First-principles data

Crystal, Symmetry, Theory, Remark, E_f [eV atom⁻¹]
Ti₂Pt₂InSb, I4̄2d, revTPSS, doubtful: it includes the strain energy of another functional's geometry, -0.71